{"compound": "Sn2NiCoIn2", "space_group": "R3m", "method": "PBEsol+DMFT", "largest long-lived d-shell local moment in the paramagnetic state [μ_B]": 0.208, "largest instantaneous d-shell magnetic moment [μ_B]": 1.359, "quasiparticle mass renormalization": 1.273}
{"compound": "BeRbAs", "space_group": "P63/mmc", "system": "with the lattice vectors of RbBeP", "method": "PET-OMAD-S (machine-learned potential)", "elastic tensor component C44 [GPa]": 24.08, "Hill-averaged Poisson ratio": 0.223, "v_L (polycrystal) [km/s]": 4.851, "polycrystalline transverse sound velocity [km/s]": 2.895, "Debye characteristic temperature from elastic data [K]": 342.0}
{"compound": "K2In2IBr5", "space_group": "P1", "method": "DFT-r2SCAN", "B_0 [GPa]": 15}
{"compound": "CsCuSe", "space_group": "P63/mmc", "method": "DFT-r2SCAN", "heat of formation [eV atom⁻¹]": -0.78}
{"compound": "GaBiO3", "space_group": "R-3c", "method": "DFT-PBEsol", "orientationally averaged effective hole mass (harmonic average) [m₀]": 0.933}
{"compound": "GaPdZr", "space_group": "P63/mmc", "method": "PET-OMat-S (machine-learned potential)", "B_0 [GPa]": 126}
{"compound": "PdO2F5", "space_group": "P1", "method": "DFT (LDA)", "D(E) averaged from about 0.2 eV below to about 0.2 eV above E_F [states/eV per atom]": 0.648}
{"compound": "Cu6Ni", "space_group": "C2/m", "method": "EAM (force field)", "B_0 [GPa]": 135}
{"compound": "Sr2MgPb3", "space_group": "Cm", "method": "MACE-MPA-0 (machine-learned potential)", "B_0 [GPa]": 26}
{"compound": "AlIn4P3Sb2", "space_group": "Imm2", "method": "DFT-r2SCAN", "v_L (polycrystal) [km/s]": 4.539, "polycrystalline transverse sound velocity [km/s]": 2.497, "Debye characteristic temperature from elastic data [K]": 272.6}
{"compound": "vacancy-ordered double perovskite Cs2TeBr6", "space_group": "Fm-3m", "method": "DFT-r2SCAN", "theoretical smallest valence-to-conduction band gap at the same k-point [eV]": 2.479}
{"compound": "NTe", "space_group": "Cmcm", "system": "initial symmetry P21/c", "method": "r2SCAN+rVV10", "D(E) averaged from about 0.4 eV below to about 0.4 eV above E_F [states/eV per atom]": 0.206, "relative total energy (Cmcm phase taken as zero) [meV per atom]": -1.54}